DFT results

Formula & Space group & Case & Theory & Remark & Result \\
\hline
product complex of the gas-phase protolysis Co(Me-amd)2 + HCl → Co(Me-amd)Cl + HMe-amd & - & quartet; HMe-amd: N,N'-dimethylacetamidine, Me-amd: N,N'-dimethylacetamidinate & PW6B95-D3(BJ)//ωB97X-D3(BJ) & not checked against measurements & H − H(separated reactants) at 298 K -157.6 kJ mol⁻¹ \\
amorphous In-Ga-Zn oxide (In:Ga:Zn = 1:3:6) & - & O atom (bonded to 1 In and 3 Zn at 1.98 to 2.18 Å), defect-free, quenched sample 8 & HSE06 on r2SCAN geometries & such values missed their lab check; a learned potential made the glass & ¹⁷O quadrupolar coupling constant C_Q 5.01 MHz \\
amorphous InGaZnO_x (In/Ga/Zn molar ratio 1/3/2) & - & O atom (bonded to 3 Ga; 2.85 Å from the defect) at an O vacancy with one H 3.8 Å away (charge -1; as H on metal; the missing O was bonded to 3 Ga; the metals nearest to the vacant site are Ga at 1.4 Å, In at 2.1 Å, Zn at 2.4 Å, Ga at 3.3 Å and Ga at 3.4 Å) & r²SCAN & not checked against measurements; a learned potential made the glass; metals trap two of the electrons, and in HSE06 such forms are almost never as stable as charge +1; without the cell's charged background, about 0.2 eV higher per unit of positive charge; with the core hole its sign may differ & O 1s binding energy shift in the initial-state approximation, relative to the O mean in the pristine film 0.33 eV; initial-state oxygen 1s core-electron binding energy minus that of the same atom without the defect -0.23 eV \\
4H-carborundum & - & defect pair of vanadium substituting for Si and Cl substituting for C, 4H polytype, charge +3, spin 1/2, on the quasi-cubic site of C and the quasi-cubic site of Si, about Cs symmetry, nucleus: V with 4 C at 1.88 to 2.22 Å, 1 Cl at 2.47 Å and 3 Si at 2.57 to 2.62 Å, part of the defect and with the most spin & r2SCAN on HSE06 geometries & not checked against measurements & ⁵¹V nuclear quadrupole coupling constant (NQCC) -8.49 MHz \\
perfect crystal of hcp Ru & - & pulled normal to (10-11) at 0 K with the lateral lattice held and no shear, in its smallest cell, which allows no slip & r²SCAN & - & ½(σxx + σyy) at peak σzz, z along the loading normal, tension positive 22.8 GPa \\
interstitial hydrogen near the interface of amorphous SiO2 on (-201) β-Ga2O3 & - & 0.1 Å into the β-Ga2O3 from interface 2, bonded to 1 O at charge +1, bonded to 1 Ga at charge -1, Fermi level at the VBM of β-Ga2O3, against H2 molecules & HSE & one site in one model; the H stays a proton, with its electrons on the stack's own atoms; not checked against measurements & formation energy for a defect charge of 0 1.17 eV \\
Ag3Sn & No. 59 & Strukturbericht D0_a, b < c < a setting, shearing along [010] on (001), other stresses held at zero & r²SCAN & - & Ag-Sn bond length (most elongated bond of this type) under a shear strain of 0% 2.994 angstrom; Ag-Sn bond length (most elongated bond of this type) under a shear strain of 1.4% 3.016 angstrom; Ag-Sn bond length (most elongated bond of this type) under a shear strain of 3.5% 3.058 angstrom; Ag-Sn bond length (most elongated bond of this type) under a shear strain of 7% 3.141 angstrom; Ag-Sn bond length (most elongated bond of this type) under a shear strain of 8.8% 3.191 angstrom; Ag-Sn bond length (most elongated bond of this type) under a shear strain of 10.5% 3.243 angstrom \\
reaction Al(C2H5)(acac)* → Al(C2H5)* + acac* on Al/Cu-terminated θ-CuAl2(101) & - & acac: acetylacetonate & rev-vdW-DF2 & this method missed its lab check & ETS − EIS, with the adsorbed reactant as initial state 1.33 eV \\